Simulation summary

LAK on r2SCAN geometries gives a Ga atom (bonded to 4 O; 3.36 Å from the defect) at an O vacancy with one H 2.8 Å away (charge -1; as H on metal; the missing O was bonded to 4 In; the metals nearest to the vacant site are In at 1.7 Å, In at 2.0 Å, In at 2.2 Å, In at 2.4 Å and Ga at 3.4 Å) in In-Ga-Zn oxide (amorphous, 3:2:1 metal atomic ratio) (remark: such values missed their lab check; a learned potential made the glass; it may ionize in a larger cell; metals trap two of the electrons, and in HSE06 such forms are almost never as stable as charge +1) a ⁷¹Ga QCC (C_Q) of 15.1 MHz.

HSE06 on r2SCAN geometries predicts that a Ga atom (bonded to 4 O; 2.66 Å from the defect) at interstitial H (charge +1; as a hydroxyl; nearest metals Ga at 2.3 Å, Zn at 2.4 Å, Zn at 2.5 Å, Ga at 2.7 Å and Ga at 2.8 Å) in amorphous Ga-Zn oxide (Ga:Zn = 1:1) (remark: such values missed their lab check; a learned potential made the glass) has a ⁷¹Ga QCC (C_Q) of -13.8 MHz.

LAK on r2SCAN geometries predicts that a Ga atom (bonded to 6 O; 3.83 Å from the defect) at an O vacancy holding one H (charge -1; as H on metal; the missing O was bonded to 2 Ga; nearest metals Ga at 1.9 Å, Ga at 2.3 Å, Zn at 2.6 Å, Ga at 2.9 Å and Zn at 3.0 Å) in In-Ga-Zn oxide (amorphous, 1:4:1 metal atomic ratio) (remark: such values missed their lab check; a learned potential made the glass; metals trap two of the electrons, and in HSE06 such forms are almost never as stable as charge +1; the sign means little, as η is near 1) has a ⁷¹Ga QCC (C_Q) of -14.5 MHz.

LAK on r2SCAN geometries predicts that a Ga atom (bonded to 4 O; 3.12 Å from the defect) (the lower in coupling of 2 such) at an O vacancy holding one H (charge -1; as H on metal; the missing O was bonded to 2 Ga and 1 Zn; nearest metals Ga at 1.6 Å, Ga at 1.6 Å, Zn at 2.3 Å, Ga at 2.9 Å and Ga at 3.1 Å) in amorphous Ga-Zn oxide (Ga:Zn = 5:1) (remark: such values missed their lab check; a learned potential made the glass; metals trap two of the electrons) has a ⁷¹Ga QCC (C_Q) of -10.5 MHz.

HSE06 on r2SCAN geometries predicts that a Ga atom (with a share of the trapped electrons; neighbours O at 1.89, 1.94 and 1.95 Å; nearest metal In at 2.81 Å; 1.81 Å from the defect) at an O vacancy with one H 3.9 Å away (charge -1; as H on metal; the missing O was bonded to 1 In, 2 Ga and 1 Zn; the metals nearest to the vacant site are Ga at 1.8 Å, In at 2.0 Å, In at 2.2 Å, Zn at 2.5 Å and In at 3.2 Å) in In-Ga-Zn oxide (amorphous, 1:2:1 metal atomic ratio) (remark: such values missed their lab check; a learned potential made the glass; the structure isn't a minimum in HSE06; metals trap two of the electrons, and in HSE06 such forms are almost never as stable as charge +1) has a ⁷¹Ga QCC (C_Q) of -18.8 MHz and an EFG asymmetry parameter η of 0.55.

r2SCAN predicts that a Ga atom (bonded to 4 O; 2.31 Å from the defect) at interstitial H (charge -1; as a hydroxyl; nearest metals Ga at 2.2 Å, Ga at 2.3 Å, In at 2.7 Å, Ga at 3.3 Å and Ga at 3.6 Å) in a-InGaO (In:Ga = 1:5) (remark: such values missed their lab check; a learned potential made the glass; the structure isn't a minimum in HSE06; it may ionize in a larger cell; metals trap two of the electrons, and in HSE06 such forms are almost never as stable as charge +1) has a ⁷¹Ga QCC (C_Q) of -18.6 MHz and an EFG asymmetry parameter η of 0.61.

r2SCAN gives a Ga atom (bonded to 4 O; 2.77 Å from the defect) at interstitial H (charge -1; as a hydroxyl; nearest metals Ga at 2.4 Å, Ga at 2.5 Å, In at 2.6 Å, Ga at 2.8 Å and In at 3.2 Å) in In-Ga-Zn oxide (amorphous, 2:3:1 metal atomic ratio) (remark: such values missed their lab check; a learned potential made the glass; the structure isn't a minimum in HSE06; metals trap two of the electrons, and in HSE06 such forms are almost never as stable as charge +1) a ⁷¹Ga QCC (C_Q) of 18.9 MHz and an EFG asymmetry parameter η of 0.43.

HSE06 on r2SCAN geometries predicts that a Ga atom (bonded to 4 O; 2.40 Å from the defect) at an O vacancy holding one H (charge +1; as H on metal; the missing O was bonded to 2 Ga and 2 Zn; nearest metals Zn at 1.9 Å, Ga at 1.9 Å, Zn at 2.4 Å, Ga at 2.4 Å and Zn at 3.4 Å) in a-GaZnO (Ga:Zn = 2:1) (remark: such values missed their lab check; a learned potential made the glass) has a ⁷¹Ga QCC (C_Q) of 23.6 MHz.

HSE06 on r2SCAN geometries predicts that a Ga atom (bonded to 4 O at 1.81 to 1.86 Å) in a-InGaO (In:Ga = 1:1) (defect-free, quenched sample 8) (remark: such values missed their lab check; a learned potential made the glass) has a ⁷¹Ga QCC (C_Q) of 16.9 MHz.

HSE06 on r2SCAN geometries gives a Ga atom (bonded to 4 O at 1.81 to 1.86 Å) in a-InGaO (In:Ga = 1:2) (defect-free, quenched sample 8) (remark: such values missed their lab check; a learned potential made the glass) a ⁷¹Ga QCC (C_Q) of 14.4 MHz.

r2SCAN predicts that a Ga atom (bonded to 6 O; 3.96 Å from the defect) at an O vacancy with one H 3.0 Å away (charge -1; as H on metal; the missing O was bonded to 3 Ga; the metals nearest to the vacant site are Ga at 1.0 Å, Ga at 1.8 Å, Ga at 2.5 Å, Ga at 3.0 Å and Ga at 3.2 Å) in glassy Ga2O3 (remark: such values missed their lab check; a learned potential made the glass; metals trap two of the electrons; includes a lasting rearrangement of the glass) has a ⁷¹Ga QCC (C_Q) of 15.6 MHz and an EFG asymmetry parameter η of 0.79.

r2SCAN gives a Ga atom (bonded to 5 O at 1.86 to 2.05 Å) in a-InGaO (In:Ga = 2:1) (defect-free, quenched sample 8) (remark: such values missed their lab check; a learned potential made the glass) a ⁷¹Ga QCC (C_Q) of -8.8 MHz and an EFG asymmetry parameter η of 0.60.

HSE06 on r2SCAN geometries gives a Ga atom (bonded to 4 O; to 5 O without the defect; 3.40 Å from the defect) at interstitial H (charge +1; as a hydroxyl; nearest metals Zn at 2.6 Å, Zn at 2.6 Å, Zn at 2.7 Å, Zn at 3.1 Å and Ga at 3.4 Å) in a-GaZnO (Ga:Zn = 1:5) (remark: such values missed their lab check; a learned potential made the glass; includes a lasting rearrangement of the glass) a ⁷¹Ga QCC (C_Q) of 14.8 MHz.

r2SCAN gives a Ga atom (bonded to 5 O; 3.54 Å from the defect) at an O vacancy (charge +2; the missing O was bonded to 1 Ga and 2 Zn; nearest metals Zn at 1.8 Å, Ga at 1.9 Å, Zn at 2.2 Å, Ga at 3.1 Å and Zn at 3.4 Å) in a-GaZnO (Ga:Zn = 1:2) (remark: such values missed their lab check; a learned potential made the glass; includes a lasting rearrangement of the glass; the sign means little, as η is near 1) a ⁷¹Ga QCC (C_Q) of 8.3 MHz and an EFG asymmetry parameter η of 0.93.

LAK on r2SCAN geometries gives a Ga atom (bonded to 4 O; 2.44 Å from the defect) at interstitial H (charge +1; as a hydroxyl; nearest metals Zn at 2.4 Å, Ga at 2.4 Å, In at 2.4 Å, Zn at 2.6 Å and In at 2.7 Å) in In-Ga-Zn oxide (amorphous, 2:1:3 metal atomic ratio) (remark: such values missed their lab check; a learned potential made the glass; includes a lasting rearrangement of the glass; the sign means little, as η is near 1) a ⁷¹Ga QCC (C_Q) of -16.6 MHz.

HSE06 on r2SCAN geometries gives a Ga atom (bonded to 4 O; 3.28 Å from the defect) at an O vacancy holding one H (charge -1; as H on metal; the missing O was bonded to 1 In, 1 Ga and 1 Zn; nearest metals Zn at 1.7 Å, In at 2.0 Å, Ga at 2.6 Å, Ga at 3.4 Å and Ga at 3.6 Å) in amorphous phase of InGaZnO4 (3 K/ps quench) (remark: such values missed their lab check; a learned potential made the glass; metals trap two of the electrons, and in HSE06 such forms are almost never as stable as charge +1) a ⁷¹Ga QCC (C_Q) of 13.4 MHz.